Simulation summary

Crystal	Symmetry	System	Theory	Computed smallest direct gap [eV]
triclinic C$_{2}$H$_{7}$N$_{3}$S$_{2}$	P$\bar{1}$, triclinic	P = 1 GPa	DD-r2SCANH	3.297